Calculated properties

r2SCAN predicts that the (110) facet of cubic InCoIrSc [F-43m] (8.9 Å film) has a specific surface energy of 1.7 J/m².
HSE12s gives neutral scandium on the zinc site (Sc<sub>Zn</sub>) (next to 3 Ca, 1 Mg, 4 Sc and 6 Zn) in rhombohedral Zn<sub>4</sub>Sc<sub>2</sub>MgCa [R-3m] (32-atom cell) a density of states within about 0.4 eV of the Fermi energy of 0.486 states/eV per atom.
r2SCAN+SOC gives the (100) facet of tetragonal Cu<sub>2</sub>SrSiS<sub>4</sub> [I-42m] (6.1 Å film) (remark: doubtful: it includes the strain energy of another functional's geometry) a specific surface energy of 0.4 J/m².
r2SCAN+D3(BJ)-ATM gives phosphorus at the sulfur position (P<sub>S</sub>) (site 2 of 6) in a sheet of MoW<sub>4</sub>S<sub>6</sub>Te<sub>4</sub> (1 in 18) a net magnetic moment of the simulation cell (spin only) of 1 μ_B and a maximum atom-resolved spin moment of 0.193 μ_B.
PBEsol gives the (001) facet of orthorhombic Ru<sub>6</sub>NbHf<sub>5</sub> [Immm] (13.6 Å film) a density of states within about 0.2 eV of the Fermi energy of 0.551 states/eV per atom.
PET-OMat-S+D3(BJ) (machine-learned potential) gives mercury at the aluminum position (Hg<sub>Al</sub>) (site 3 of 3) in orthorhombic Al<sub>3</sub>InSc<sub>2</sub>N<sub>6</sub> [Pmm2] (1 in 12) a substitution energy E<sub>sub</sub> of 7.1 eV.
mBEEF predicts that KLiCu2Cl4(001) [I222, orthorhombic] (d_slab = 4.0 Å) (remark: doubtful: it includes the strain energy of another functional's geometry) has a specific surface energy of 0.1 J/m².
PBEsol predicts that palladium at the silver position (Pd<sub>Ag</sub>) (next to 5 Ag and 7 Pt) in monoclinic Ag<sub>5</sub>Pt<sub>7</sub> [P2/m] (1 in 10) has a substitution energy E<sub>sub</sub> of -0.2 eV.
PBEsol gives the (001) facet of monoclinic Cu<sub>6</sub>Ni<sub>5</sub>Rh [P2/m] (12.3 Å film) a mean nearest-neighbour distance of 2.444 Å, a separation of the film's two opposite outermost atomic planes of 10.30 Å and a shortest interatomic distance of 2.409 Å.
HSE06 predicts that the (100) surface of W5Mo7 [C2/m] (13.3 Å film) has a computed band-gap energy of 0.0 eV.
HSE06 predicts that the (010) facet of orthorhombic In<sub>4</sub>Au<sub>3</sub>Sb<sub>2</sub> [Immm] (4.7 Å film) has a computed band-gap energy of 0.0 eV.
BEEF-vdW predicts that monoclinic TaSe<sub>2</sub> [C2/m] has an E<sub>f</sub> of -0.8 eV/atom.